First-principles data

PBEsol on HSE06 geometries run on HfO2 [Pca21], Sr on Hf's site next to Ta on Hf's site, charge 0, spin 1/2, about C1 symmetry, nucleus: O with 3 Hf at 2.03 to 2.14 Å, 4.55 Å from the atom with the most spin (remark: this charge is never the stable one; the electron may be partly the host's own) finished: isotropic ¹⁷O hyperfine coupling a = -2.11 MHz, axial ¹⁷O hyperfine coupling b (A∥ = a + 2b) = -5.25 MHz, quadrupole coupling eQVzz/h of ¹⁷O = 1.22 MHz, net spin on the atom (in its Voronoi cell) = 0.033 electrons